Q: What does r2SCAN meta-GGA give for La3SiN in No. 62?
A: The density is 6.03 g/cm^3, the decomposition energy ΔEd (compound minus competing phases) is 22 meV/atom, the cohesive energy is 5.21 eV per atom and the electronic DOS g(EF) is 0.82 per eV per atom.

Q: What does r2SCAN meta-GGA give for γ-CuI in F-43m?
A: The density is 5.79 g/cm^3 and the cohesive energy is 2.77 eV per atom.
As measured, it has a density of 5.67 g/cm³ (marshite) and a cohesive energy of 2.66 eV per atom (heats of formation).

Task: estimate the r2SCAN meta-GGA result for CuZn2AlS4 in I-4.
Answer: density 3.83 g/cm^3 and cohesive energy 3.75 eV per atom

Task: estimate the r2SCAN meta-GGA result for ScNi2Ge3 in No. 139.
Answer: density 6.80 g/cm^3, decomposition energy ΔEd (compound minus competing phases) 31 meV/atom, cohesive energy 4.66 eV per atom and electronic DOS g(EF) 0.48 per eV per atom

Task: estimate the r²SCAN+rVV10 result for NbSbTe in No. 12.
Answer: density 7.94 g/cm^3, decomposition energy ΔEd (compound minus competing phases) 130 meV/atom, cohesive energy 4.35 eV per atom and electronic DOS g(EF) 0.68 per eV per atom

Task: estimate the r2SCAN meta-GGA result for Sr2Si5N8 in No. 31.
Answer: density 3.90 g/cm^3, decomposition energy ΔEd (compound minus competing phases) -48 meV/atom and cohesive energy 5.74 eV per atom

Task: estimate the r2SCAN meta-GGA result for calcite-type indium orthoborate in No. 167.
Answer: density 5.50 g/cm^3, decomposition energy ΔEd (compound minus competing phases) -90 meV/atom and cohesive energy 5.71 eV per atom

Task: estimate the r2SCAN meta-GGA result for sodium orthostannate in No. 2.
Answer: density 3.42 g/cm^3, decomposition energy ΔEd (compound minus competing phases) 26 meV/atom and cohesive energy 3.81 eV per atom

Task: estimate the r²SCAN+rVV10 result for ordered Mg0.75Zn0.25Te in No. 215.
Answer: density 4.20 g/cm^3, decomposition energy ΔEd (compound minus competing phases) 15 meV/atom and cohesive energy 3.03 eV per atom

Task: estimate the r²SCAN+rVV10 result for CaLaFeSnO6 in No. 7.
Answer: density 6.07 g/cm^3, decomposition energy ΔEd (compound minus competing phases) 38 meV/atom and cohesive energy 5.87 eV per atom

Task: estimate the r²SCAN+rVV10 result for NaGaSe2 in No. 140.
Answer: density 4.60 g/cm^3, decomposition energy ΔEd (compound minus competing phases) 10 meV/atom and cohesive energy 3.38 eV per atom

Q: What does r²SCAN+D4 give for trigonal GST-225?
A: The density is 6.17 g/cm^3, the decomposition energy ΔEd (compound minus competing phases) is 30 meV/atom and the electronic DOS g(EF) is 0.05 per eV per atom.
Measurements on it find a density of 6.441 g/cm³ (trigonal, X-ray density).

Q: What does r²SCAN+rVV10 give for Rb4OBr2 in No. 139?
A: The density is 3.47 g/cm^3, the decomposition energy ΔEd (compound minus competing phases) is 17 meV/atom and the cohesive energy is 2.92 eV per atom.

Task: estimate the r2SCAN meta-GGA result for Sc6Ga2N in No. 225.
Answer: density 4.16 g/cm^3, decomposition energy ΔEd (compound minus competing phases) 67 meV/atom, cohesive energy 4.68 eV per atom and electronic DOS g(EF) 0.88 per eV per atom

Q: What does r2SCAN meta-GGA give for Ti3MoRh in Cmcm?
A: The density is 7.34 g/cm^3, the decomposition energy ΔEd (compound minus competing phases) is 6 meV/atom, the cohesive energy is 5.47 eV per atom and the electronic DOS g(EF) is 0.72 per eV per atom.

Task: estimate the r²SCAN+U result for chromium tetrafluoride in No. 15.
Answer: density 3.40 g/cm^3 and decomposition energy ΔEd (compound minus competing phases) -11 meV/atom
In the lab, CrF4 (amorphous) shows a density of 2.89 g/cm³.